## amorphous indium gallium zinc oxide with an atomic ratio of In:Ga:Zn = 1:3:2, O atom (bonded to 3 Ga; 2.62 Å from the defect) at an O vacancy holding one H (charge +1; as H on metal; the missing O was bonded to 3 Ga; nearest metals Ga at 1.7 Å, Ga at 2.0 Å, Ga at 2.2 Å, Ga at 3.5 Å and Ga at 3.5 Å)
HSE06 on r2SCAN geometries results
remark: such values missed their lab check; a learned potential made the glass
¹⁷O QCC (C_Q): 4.91 MHz

## am-Ga2O3, O atom (of a hydroxyl; neighbours Ga at 1.92 Å (which has 5 O), Ga at 1.99 Å (6 O); H at 0.972 Å; 0.97 Å from the defect) at interstitial H (charge -1; as a hydroxyl; nearest metals Ga at 2.3 Å, Ga at 2.5 Å, Ga at 2.6 Å, Ga at 2.9 Å and Ga at 3.2 Å)
HSE06 on r2SCAN geometries results
remark: such values missed their lab check; a learned potential made the glass; metals trap two of the electrons, and in HSE06 such forms are almost never as stable as charge +1; includes a lasting rearrangement of the glass
¹⁷O QCC (C_Q): -6.83 MHz
EFG asymmetry parameter η: 0.53